Calculated properties

r2SCAN meta-GGA run on rhombohedral SrCaNiZn intermetallic in R3m, (11-20) facet, slab thickness = 6.3 Å finished: E_surf = 0.8 J m⁻²
HISS run on ZnPSeS2, neutral point defect Se_S in a sheet, periodic cell with 30 atoms finished: ionization potential = 6.8 eV